Within HSE, monoclinic Fe2Co3Pd4 (space group C2/m) is found to have a density of states within about 0.2 eV of the Fermi level of 0.329 states/eV per atom, a spin polarisation near the Fermi level of -40.43 % and a largest spin moment on one atom of 3.515 μB.
Within MS0, tetragonal CdPtAu6 (space group I4/mmm) is found to have a density of states within about 0.2 eV of the Fermi level of 0.320 states/eV per atom.